crystal	symmetry	system	theory	result
Co3CuS8	R-3	sulfur-site selenium (next to 3 Co and 1 S), 1 in 16	r2SCAN+SOC	density of states N(E) averaged over approximately EF ± 0.4 eV 0.551 states/eV per atom
Ti2Ni	Fd-3m	-	HSE12s	density of states N(E) averaged over approximately EF ± 0.4 eV 0.460 states/eV per atom
Sr2CoCuP2	P-6m2	neutral phosphorus vacancy (next to 3 Cu), 24-atom cell	TM	density of states N(E) averaged over approximately EF ± 0.4 eV 0.547 states/eV per atom; spin polarization near the Fermi level -34.23 %; largest local spin magnetic moment μ_spin 0.949 Bohr magnetons
Hf2Ag7Au	Amm2	-	SOGGA	density of states N(E) averaged over approximately EF ± 0.4 eV 0.503 states/eV per atom; energy of mixing ΔE_mix (reference states: HfAu4 and HfAg4, both in space group I4/mmm) 15.26 meV per atom
BaMg6Ga4	P-6m2	neutral gallium vacancy (8-fold site), 33-atom cell	rev-vdW-DF2	density of states N(E) averaged over approximately EF ± 0.4 eV 0.327 states/eV per atom
LaRhAl11	P-1	-	HSE12s	density of states N(E) averaged over approximately EF ± 0.4 eV 0.341 states/eV per atom
Hf4MoC3N2	R-3m	-	LDA	density of states N(E) averaged over approximately EF ± 0.4 eV 0.257 states/eV per atom
Sr3RuFe2O9	P-3m1	iron-site cobalt, 1 in 6	PBEsol	density of states N(E) averaged over approximately EF ± 0.4 eV 0.424 states/eV per atom; spin polarization near the Fermi level 22.47 %; total magnetization of the cell 27.39 Bohr magnetons; largest local spin magnetic moment μ_spin 2.909 Bohr magnetons
ThCr2Si2-type LaCo2Si2	-	neutral silicon-on-cobalt antisite, 25-atom cell	r2SCAN	density of states N(E) averaged over approximately EF ± 0.4 eV 0.628 states/eV per atom
CuMn2Ge2	Pmma	neutral interstitial carbon, 30-atom cell	HISS	density of states N(E) averaged over approximately EF ± 0.4 eV 0.260 states/eV per atom; spin polarization near the Fermi level -2.68 %; total magnetization of the cell 42.39 Bohr magnetons; largest local spin magnetic moment μ_spin 3.912 Bohr magnetons
cubic Laves phase PuRu2	-	-	LDA	density of states N(E) averaged over approximately EF ± 0.4 eV 2.280 states/eV per atom; spin polarization near the Fermi level 59.42 %; largest local spin magnetic moment μ_spin 4.498 Bohr magnetons
HfTi2Pt2NiAl3	Amm2	-	BLYP	density of states N(E) averaged over approximately EF ± 0.4 eV 0.665 states/eV per atom
NbRu3Al2	P4/mmm	-	PBEsol	density of states N(E) averaged over approximately EF ± 0.4 eV 0.482 states/eV per atom
ordered PtSe1.5Te0.5	P1	neutral platinum vacancy (next to 4 Se and 2 Te), 36-atom cell	HISS	density of states N(E) averaged over approximately EF ± 0.4 eV 0.145 states/eV per atom
Nb5Si3	P63/mcm	-	HSE06	density of states N(E) averaged over approximately EF ± 0.4 eV 0.506 states/eV per atom
Fe10GaSn5	Immm	-	PBEsol	density of states N(E) averaged over approximately EF ± 0.4 eV 1.012 states/eV per atom; spin polarization near the Fermi level -50.67 %; largest local spin magnetic moment μ_spin 2.577 Bohr magnetons